MgCN2 in R-3m, +1% biaxial strain in the (11-20) plane, other dimensions held; HSE; mean distance to the nearest neighbour 1.472 Å; shortest distance from Mg to its first shell of neighbours 2.214 Å; longest distance from Mg to its first shell of neighbours 2.228 Å
Sc2GeTe in P63/mmc, +3.6% uniaxial strain along [11-20], other dimensions held; r²SCAN; mean distance to the nearest neighbour 2.811 Å; shortest distance from Sc to its first shell of neighbours 2.742 Å; longest distance from Sc to its first shell of neighbours 3.049 Å
CdZnSeTe in R3m, +1.6% biaxial strain in the (10-10) plane, other dimensions held; r²SCAN; mean distance to the nearest neighbour 2.575 Å; shortest distance from Se to its first shell of neighbours 2.474 Å; longest distance from Se to its first shell of neighbours 2.690 Å
Mo₅Ru₃ in #65, in the Ta₅Ru₃ lattice; r²SCAN; mean distance to the nearest neighbour 2.652 Å; mean distance from the Mo site to its 8 nearest neighbours 2.755 Å
Sn₆S₅Se in #12, in the Pb₆S₅Se lattice; r²SCAN; mean distance to the nearest neighbour 2.783 Å; mean distance from the Sn site to its 6 nearest neighbours 3.010 Å
WNbC₂ in #38, in the WMoC₂ lattice; r²SCAN; mean distance to the nearest neighbour 2.166 Å; mean distance from the Nb site to its 6 nearest neighbours 2.219 Å
Ta₂Nb₇ in #12, +2% equibiaxial strain in (100), other strain components zero; r²SCAN; mean distance to the nearest neighbour 2.852 Å; shortest distance from Nb to its first shell of neighbours 2.829 Å; longest distance from Nb to its first shell of neighbours 3.389 Å
TiPdCu₂ in #59, in the TiPdAu₂ lattice; r²SCAN; mean distance to the nearest neighbour 2.713 Å; mean distance from the Cu site to its 12 nearest neighbours 2.843 Å
La2Cr2O3Se2 in I4/mmm, on the lattice of La2Cr2O3S2; r²SCAN; mean distance to the nearest neighbour 2.329 Å; mean distance from the Se site to its 4 nearest neighbours 2.697 Å
HfTi3Ga2N2 in P3m1, on the lattice of HfV3Ga2N2; r²SCAN; mean distance to the nearest neighbour 2.221 Å; mean distance from the Ti site to its 3 nearest neighbours 2.051 Å
InAlSb₂ in #160, +1.5% equibiaxial strain in (0001), other strain components zero; r²SCAN; mean distance to the nearest neighbour 2.738 Å; shortest distance from Sb to its first shell of neighbours 2.684 Å; longest distance from Sb to its first shell of neighbours 2.854 Å
HfSeTe in #156, +3.6% uniaxial deformation along [112̄0], cell otherwise fixed; r2SCAN+D3(BJ); mean distance to the nearest neighbour 2.760 Å; shortest distance from Te to its first shell of neighbours 2.857 Å; longest distance from Te to its first shell of neighbours 2.908 Å
AlIn₃Ge₂S₂ in #5, in the AlIn₃Si₂S₂ lattice; HSE; mean distance to the nearest neighbour 2.455 Å; mean distance from the Ge site to its 4 nearest neighbours 2.543 Å
MgCdZnS₃ in #1, in the MgCdZnSe₃ lattice; GGA-PBEsol; mean distance to the nearest neighbour 2.486 Å; mean distance from the S site to its 4 nearest neighbours 2.549 Å
Ga₃Al₂PAs₄ in #160, in the In₃Al₂PAs₄ lattice; r²SCAN; mean distance to the nearest neighbour 2.536 Å; mean distance from the Ga site to its 4 nearest neighbours 2.548 Å
In₄GaPAs₄ in #44, -2.4% uniaxial deformation along [010], cell otherwise fixed; r²SCAN; mean distance to the nearest neighbour 2.550 Å; shortest distance from In to its first shell of neighbours 2.547 Å; longest distance from In to its first shell of neighbours 2.616 Å